C (space group Fd-3m), cleavage on the (310) plane, a cut that shares one atomic plane's atoms between the two sides by r2SCAN+rVV10 on r2SCAN geometries (remark: not checked against measurements; this cut was chosen for its relaxed work, and a flat one may break fewer bonds) -> rigid decohesion energy (sum over both surfaces, no relaxation) 17.70 J/m², maximum traction under rigid separation (estimated at the r2SCAN peak-traction opening) 192.3 GPa